Calculated properties

Task: estimate the r²SCAN+SOC result for intermetallic HfNiAuAl (space group P-3m1, no. 164).
Answer: DOS within ~0.4 eV of EF 0.411 states/eV per atom

Task: estimate the hybrid DFT (HSE06) result for intermetallic Sc9ZrAl2 (space group P4/mmm, no. 123).
Answer: DOS within ~0.4 eV of EF 0.934 states/eV per atom

Q: What does HISS give for Ga4NPAs2 (space group Pmm2, no. 25) (remark: doubtful: the average over energy may be far from the value at the Fermi level itself, and can even change the other way)?
A: The DOS within ~0.4 eV of EF is 0.005 states/eV per atom.

Task: estimate the DFT (r2SCAN) result for a Pb-on-Al substitution (site 1 of 3) in intermetallic WAl5 (space group P6322, no. 182) (1 in 40).
Answer: DOS within ~0.4 eV of EF 0.192 states/eV per atom

Task: estimate the DFT (r2SCAN) result for a neutral Ga vacancy (4-fold site) in Ca2Ir4ZnGa3 (space group P-4m2) (30-atom cell).
Answer: DOS within ~0.4 eV of EF 0.523 states/eV per atom

Q: What does PBEsol+SOC give for a neutral Ti vacancy in TiCo4Al3 (space group I4/mmm) (32-atom cell)?
A: The DOS within ~0.4 eV of EF is 0.541 states/eV per atom, the total spin moment ms of the cell is 0.017 μ_B and the maximum atom-resolved spin moment is 0.004 μ_B.

Task: estimate the DFT (r2SCAN) result for neutral antisite Fe on the Ni sublattice (site 1 of 3) in intermetallic Fe3CoNi8 (space group Cmmm, no. 65) (24-atom cell).
Answer: DOS within ~0.4 eV of EF 0.557 states/eV per atom, spin polarisation in the vicinity of the Fermi level -51.21 %, total spin moment ms of the cell 34.88 μ_B and maximum atom-resolved spin moment 3.135 μ_B

Q: What does DFT (PBEsol) give for a W-on-Mo substitution in beta-Mn-type Mo3Al2C (1 in 12)?
A: The DOS within ~0.4 eV of EF is 0.657 states/eV per atom.

Task: estimate the r²SCAN+SOC result for neutral antisite Au on the Sn sublattice (site 2 of 3) in intermetallic AuCu5Sn3Bi3 (space group P3m1, no. 156) (36-atom cell).
Answer: DOS within ~0.4 eV of EF 0.364 states/eV per atom

Q: What does DFT-LDA give for Mo5Cr3N8 (space group Pmm2)?
A: The DOS within ~0.4 eV of EF is 0.573 states/eV per atom.

Task: estimate the BEEF-vdW result for a Co-on-Rh substitution (site 2 of 2) in intermetallic NbRh (space group Pmma, no. 51) (1 in 12).
Answer: DOS within ~0.4 eV of EF 0.938 states/eV per atom

Q: What does DFT (PBEsol) give for WSi4C5 (space group R3m, no. 160) (remark: doubtful: the cell's symmetry or starting geometry may have kept it from a lower structure)?
A: The DOS within ~0.4 eV of EF is 0.267 states/eV per atom.

Q: What does DFT (PBEsol) give for a neutral Hf vacancy in ScHfAl4 (space group F-43m) (48-atom cell)?
A: The DOS within ~0.4 eV of EF is 0.452 states/eV per atom.

Task: estimate the DFT (r2SCAN) result for intermetallic Co5NiCu4 (space group P3m1, no. 156).
Answer: DOS within ~0.4 eV of EF 0.707 states/eV per atom, spin polarisation in the vicinity of the Fermi level -60.44 % and maximum atom-resolved spin moment 1.915 μ_B

Q: What does r²SCAN-L give for a Ru-on-Fe substitution (next to 6 Fe, 5 Mn and 3 Ni) in intermetallic Mn3Fe3Ni (space group R3m, no. 160) (1 in 12)?
A: The DOS within ~0.4 eV of EF is 1.141 states/eV per atom, the spin polarisation in the vicinity of the Fermi level is 10.69 %, the total spin moment ms of the cell is 47.87 μ_B and the maximum atom-resolved spin moment is 2.516 μ_B.

Task: estimate the hybrid DFT (HSE06) result for a Pb-on-Sb substitution (site 1 of 2) in Ca8Sb5Te (space group I-4, no. 82) (1 in 10) (remark: doubtful: the average over energy may be far from the value at the Fermi level itself, and can even change the other way).
Answer: DOS within ~0.4 eV of EF 0.287 states/eV per atom